Q: What does HSE give for V3Zr2KO12 (R-3c)?
A: The calculated band gap is 4.36 eV.

Q: What does HSE give for CoBaS2 (P21/m)?
A: The calculated band gap is 2.13 eV.

Q: What does HSE give for AgSb4Te4F30 (I-4)?
A: The calculated band gap is 2.02 eV.

Task: estimate the DD-r²SCANH with spin-orbit coupling result for TaMg2Na3O6 (C2/m).
Answer: calculated band gap 7.70 eV

Q: What does HSE give for Ge3As2Te6 (R-3m)?
A: The calculated band gap is 0.40 eV.

Q: What does HSE give for CuBa4AsS3 (P63/mmc)?
A: The calculated band gap is 1.03 eV.

Q: What does r²SCAN give for Au3KS2 (P-3m1)?
A: The calculated band gap is 1.88 eV.

Task: estimate the HSE result for Mo5WMg2Se8 (P1).
Answer: calculated band gap 1.91 eV

Task: estimate the HSE result for Al2AgNaO4 (Pc).
Answer: calculated band gap 3.25 eV

Q: What does r²SCAN give for MoMgB4 (Pbam)?
A: The calculated band gap is 0.00 eV.

Task: estimate the r²SCAN result for MgPbO3 (R3c).
Answer: calculated band gap 1.34 eV

Task: estimate the r²SCAN+rVV10 result for La2BaSbTe2 (P-3m1).
Answer: calculated band gap 0.00 eV

Q: What does HSE give for Nb2Zr2Ba2RbCsO12 (P-4m2)?
A: The calculated band gap is 3.66 eV.

Q: What does r²SCAN give for AlNbB4 (P6/mmm)?
A: The calculated band gap is 0.00 eV.

Task: estimate the r²SCAN+rVV10 result for CaY2HfTe6 (P-31m).
Answer: calculated band gap 1.05 eV

Task: estimate the r²SCAN result for Ga4ZnCo5 (P4/mmm).
Answer: calculated band gap 0.00 eV